DFT results

| crystal | theory | remark | n_s [10¹²/cm²] | average potential barrier height [eV] | smallest out-of-plane buckling of a nitride atomic layer [Å] | 2DEG depth [Å] | subband energy separation [eV] |
|---|---|---|---|---|---|---|---|
| NbN/AlN (14 ML)/GaN at +0% strain with In in channel layer 2 | GGA-PBEsol | planes in order from the GaN | 39.6 | 1.57 | 0.55 | 3.48 | 0.880 |